Computed values

(100) ScGeTaO6 surface [P4_2nm], 4.6 Å film / GAM / CBM depth below vacuum: 4.01 eV
Ti4CoNiAl5 [Pm] / HSEsol / mean atomic volume: 14.9 Å³ per atom
Au5AgGa2 [I4/mcm], Ag-site Pd, 1 in 4 / optPBE-vdW (remark: doubtful: it includes the strain energy of another functional's geometry) / substitution energy E_sub: -0.25 eV
Sr2Pt3Sn [R-3m], neutral Sr vacancy, 24-atom cell / r2SCAN meta-GGA / electronic density of states near the Fermi level (within about 0.4 eV): 0.414 states/eV per atom
LiRuBi2O6 [R3], neutral Bi vacancy (site 1 of 2), 30-atom cell / N12-SX (remark: not the ground state) / calculated electronic gap between occupied and empty levels: 0.000 eV / total magnetic moment per cell: 5.999 μB / max. atomic spin moment m_s: 1.764 μB
(0001) TiPt2Al4 surface [R-3m], 13.8 Å film / HSE12s / workfunction: 4.20 eV
YLuH2O2S2 [Pm] / LAK / m_h* (harmonic average over directions): 1.057 m_e
Hf2ZrTaSi2 [Fmm2] / MACE-MPA-0 (machine-learned potential) / mean atomic volume: 18.2 Å³ per atom
WMo2SnS8 [Pm] / r2SCAN+D3(BJ) / E_f: -0.73 eV per atom
Pb3Hg3SeTe2S3 [Cm] / r2SCAN meta-GGA / D_calc: 7.372 g cm⁻³ / mean distance to the closest neighbouring atom: 2.709 Å / a-axis length: 15.80 Å / unit cell dimension b: 4.346 Å / c-axis lattice parameter: 11.12 Å / cell angle beta (conventional cell): 102.7 degrees
Ta3Ru4Al [P4/mmm], (110) surface, 6.5 Å film / DFT (PBEsol) / specific surface energy: 2.58 J/m^2
Hf4SiP [P4/mcc], V substituting for Hf, 1 in 16 / DFT (PBEsol) / substitution energy E_sub: 1.12 eV